Computed values

formula	space group	case	method	result
rhombohedral Eu2CuZn	R3m	-	rVV10	transverse speed of sound in a polycrystal 1.226 km/s; elastic Debye temperature 134.6 K
tetragonal BSi2As	I-42d	+1.5% biaxial strain in the (001) plane, other dimensions held	GGA-PBEsol	lowest optical phonon at the zone centre (negative if imaginary) 144.6 cm⁻¹
rhombohedral YInCu2O4	R-3m	1 + 1 superlattice	SG4	volume 14.4 Å³ per atom
tetragonal In2GaAsSb2	P-4m2	-	HSE	calculated band gap 0.25 eV
tetragonal Ga2AlP2Sb	I-4m2	-	GGA-PBEsol	lowest optical phonon at the zone centre (negative if imaginary) 65.39 cm⁻¹; mean lattice thermal conductivity at 300 K 18.44 W/(m K); lattice thermal conductivity across the c axis at 300 K 21.18 W/(m K); mean lattice thermal conductivity at 300 K with a single isotope of each element 18.75 W/(m K)
monoclinic ordered InGaS2.5Se0.5	C2	-4.5% uniaxial strain along [100]	HSE	lowest optical phonon at the zone centre (negative if imaginary) 51.57 cm⁻¹
Rb2Na2HfTe4	C222	-	HSE	calculated band gap 2.80 eV
trigonal ordered In0.5Al0.5N	P3m1	at 4 GPa	r²SCAN	volume 12.6 Å³ per atom